DFT results

[derived from AMSET without the carriers' screening of phonons (r²SCAN's bands fitted to HSE06's, with spin-orbit coupling), and from the phonons' Boltzmann equation (r²SCAN+rVV10)] Mg3HgS4 (P-43m): peak figure of merit with electrons at 900 K for the lattice scaled from 300 K = 0.18
[derived from AMSET without the carriers' screening of phonons (r²SCAN's bands fitted to HSE06's, with spin-orbit coupling), and from the phonons' Boltzmann equation (r²SCAN+rVV10)] ordered Cd0.75Zn0.25Se (P-43m): peak figure of merit with electrons at 900 K for the lattice scaled from 300 K = 0.285